At the DFT-PBEsol level, Cd₆Te₃S₂Se [Cm, No. 8] shows an average bond length from S to its 4 closest atoms of 2.557 angstrom and an average bond length from Te to its 4 closest atoms of 2.791 angstrom. According to HSE06@PBE, the ordered GeS₀.₇₅Se₁.₂₅ (100) surface [C2, No. 5] (10.2 Å thick film) has a conduction band minimum below the vacuum level of 4.09 eV. At the DFT-PBEsol level, a neutral Te vacancy (V_Te) (site 3 of 5) in ordered Hg₀.₈Zn₀.₂Te [Cm, No. 8] (pure-element reservoirs, 30-atom supercell) shows a formation enthalpy of 1.52 eV. According to r²SCAN+D4, In₄S₃ [Pnnm, No. 58] has a CBM effective mass of 0.18 m_e. At the DFT-PBEsol level, the (010) surface of fergusonite LaNbO4 [C2/c] (17.1 Å film) shows a mean nearest-neighbor separation of 1.957 angstrom, a slab thickness between the outermost nuclei of 16.18 angstrom and a shortest interatomic distance of 1.825 angstrom. At the DFT-r2SCAN level, a Hf atom occupying a Nb lattice site (Hf_Nb) in ordered KTa₀.₅Nb₀.₅O₃ [Pm, No. 6] (1/4 substitution) shows a maximum atom-resolved spin moment of 0.077 Bohr magnetons. At the PET-OMAD-S (machine-learned potential) level, In₃PAs₂ [Imm2, No. 44] shows a lowest zone-centre optic mode frequency (negative when imaginary) of 52.27 cm⁻¹. At the DFT-PBEsol level, the HfNbCN (11-20) surface [R3m, No. 160] (6.3 Å thick film) shows an E_vac − EF of 3.67 eV. At the DFT (LDA) level, the (100) surface of Al5P3As2 [Imm2] (7.9 Å film) (remark: doubtful: it includes the strain energy of another functional's geometry) shows a surface formation energy of 1.03 J/m². According to SevenNet-l3i5+D3(BJ) (machine-learned potential), K3NaSe2 [P-4m2] has a modulus of rigidity (Hill average) of 6.48 GPa, a Hill Young's modulus EH of 17.52 GPa, a highest Gamma-point phonon wavenumber of the calculated cell of 161.2 cm⁻¹ and a mixing energy relative to K₂Se and Na₂Se in the Fm-3m structure of 32.44 meV per atom. At the optB88-vdW level, the PtNiGe₂ (100) surface [Pmn2₁, No. 31] (5.5 Å thick film) (remark: doubtful: it includes the strain energy of another functional's geometry) shows a surface formation energy of 1.38 J/m². According to DFT-PBEsol, the (001) facet of clausthalite (lead selenide) (15.3 Å thick film) has an IP of 4.44 eV.